1. ferrous oxide (FeO) (space group C2/m): r2SCAN meta-GGA G-modulus 41 GPa, modulus of elasticity in tension 114 GPa [experiment: FeO (cubic, Fm-3m): shear modulus = 46.8 GPa (single crystal, isotropic average from single-crystal constants, nonstoichiometric wüstite, zero-pressure value of linear fit, GHz ultrasonic interferometry)]
2. InGaS2 (space group P21/m): HSE06 hybrid DFT calculated direct band gap 2.12 eV, calculated E_gap with SO coupling 2.12 eV
3. MgRuAl2 (space group Fm-3m), (110) surface: r2SCAN meta-GGA work function 3.87 eV
4. Ce7Y2Pt2Pa2O24 (space group Immm): r2SCAN meta-GGA G-modulus 73 GPa, modulus of elasticity in tension 194 GPa